First-principles data

With DFT-r2SCAN, we obtain for YZrRh2 (Fm-3m) a shear modulus of 26 GPa and a Young's modulus of 74 GPa.
With derived from a search for surface states (r2SCAN), we obtain for BaMg3Ga2Ge2O10Cl2 (P-1) (remark: may differ on a face or cut of like energy) a share of the crystal's semilocal gap that the face keeps of 87 %.
Calculations on Ni2RhAu2Zn3Al (I4mm) with DFT-r2SCAN yield a bulk modulus of 166 GPa.
With r2SCAN+rVV10, we obtain for La2ZrTe4Se (Pnma) a net moment of 0.00 μB per atom.
Calculations on clinopyroxene CaNiGe2O6 with r2SCAN+U yield a volume of 11.8 Å³ per atom.
Calculations on the scandium titanium carbide Sc3Ti13C8 (Pm-3m) with DFT-r2SCAN (remark: the magnetic order is undecided) yield a net moment of 0.14 μB per atom.
Calculations on Ag4Au2In3Ga3O12 (C2/m) with DFT-HSE06 yield a net moment of 0.00 μB per atom.
With RPBE, we obtain for a (0001)-oriented surface of manganese iron silicide MnFeSi (P3m1) an adsorption energy of O by RPBE of -0.18 eV.
With r2SCAN+U, we obtain for uvarovite garnet Ca3Cr2Si3O12 a bulk modulus of 161 GPa. Experimentally, it has a bulk modulus of 162 GPa (uvarovite, garnet, single crystal, 298 K, adiabatic).
With r2SCAN+rVV10, we obtain for the magnesium bismuth telluride Mg5Bi2Te2 (I-42d) a calculated band gap of 1.51 eV.
Calculations on the (011) surface of Zr6Ni7Sn6 (C222) with DFT-r2SCAN yield a work function of 4.10 eV.
With DFT-r2SCAN, we obtain for the (101) surface of BaLa2Cu2O7 (I4/mmm) a surface energy of 1.16 J/m².
With DFT-r2SCAN, we obtain for the scandium titanium tantalum carbide Sc3TiTa4C8 (R-3m) a density of 9.12 g/cm³, an energy above competing phases of 6 meV/atom, a cohesive energy of 7.69 eV/atom and a states at Fermi level of 0.16 per eV per atom.
With rev-vdW-DF2, we obtain for InO(NO3) (P-1) a volume of 13.3 Å³ per atom.
Calculations on the actinium selenide AcSe2 (P21/c) with DFT-HSE06 yield a calculated band gap of 1.15 eV.
Calculations on the zinc titanium ruthenium oxide Zn15Ti16RuO48 (R3) with r2SCANh yield an energy of formation of -2.66 eV per atom.
Calculations on the (01-13) surface of Nd6O7Se2 (P-3m1) with RPBE yield an adsorption energy of C by RPBE of 4.15 eV.
With TASK, we obtain for BeAl2SiO6 (P-1) a calculated excess of the least direct gap over the band gap in TASK of 0.24 eV.
With DFT-r2SCAN, we obtain for a (11-20)-oriented surface of zinc hafnium osmium oxide Zn15Hf16OsO48 (R3) (remark: may be polar) a surface energy of 1.65 J/m².
With DFT-r2SCAN, we obtain for Ni14IrZn5N4 (P4/m) a density of 9.10 g/cm³, a cohesive energy of 4.27 eV/atom and a states at Fermi level of 0.538 per eV per atom.
Calculations on the chromium vanadium nitride CrVN2 (P-6m2) with DFT-r2SCAN yield a net moment of 0.00 μB per atom.
Calculations on Al7VO12 (R3) (ion: Cu, by: interstitial, directions: 1) with r2SCAN+U (on a learned potential's structures, which DFT didn't relax again where its forces were small, with any size correction from that potential's own relaxations) yield a migration barrier for interstitial Cu along the easiest path of 1.44 eV.
Calculations on W16Mo15Sb (Immm) with DFT-r2SCAN yield a shear modulus of 139 GPa and a Young's modulus of 359 GPa.
With DFT-r2SCAN, we obtain for LaAl(BO3)2 (R-3) a volume of 10.5 Å³ per atom.
With DFT-HSE06, we obtain for Ti7Ge16OsO48 (P2) a calculated band gap with spin-orbit coupling of 1.96 eV, a density of 4.39 g/cm³ and an energy above competing phases of 39 meV/atom.
With DFT-r2SCAN, we obtain for ordered Hf0.75Zr0.25C (R-3m) an energy of formation of -1.06 eV per atom.
With DFT-r2SCAN, we obtain for the Tb-Ta-Al compound Tb4TaAl12 (Im-3m) (elements: metals) an energy of the cheapest swap of two unlike atoms of 0.84 eV.
Calculations on the La-Ir-Hg compound LaIr4Hg (F-43m) (no spin) with DFT-r2SCAN yield an energy of formation of -0.21 eV per atom.
Calculations on the Cs-Hg-In-Bi compound Cs2HgInBi2 (Ibam) with r2SCAN+rVV10 yield a bulk modulus of 18 GPa.
Calculations on the (001) surface of CuMg2N2 (I4/mmm) with r2SCAN+rVV10 yield a work function of 3.74 eV.
With HSE06 with spin-orbit coupling where it matters, averaged at 300 K, over all directions, we obtain for CdSiP2 (Pna21) (carriers: holes) a mean hole mass in HSE06 of 0.49 mₑ. As measured, CdSiP2 (chalcopyrite, I-42d) has a hole mass of 0.7 m_e.
Calculations on ordered Mg0.25Zn0.75O (Cm) with the study of doping limits (r2SCAN, against HSE06's band edges) yield a n-type doping limit below the conduction-band bottom of -1.53 eV and a p-type doping limit above the valence-band top of 0.24 eV.